crystal, space group, functional, remark, formation energy per atom [eV atom⁻¹]
RbK₂Cl₃, #71, TPSS, doubtful: it includes the strain energy of another functional's geometry, -1.99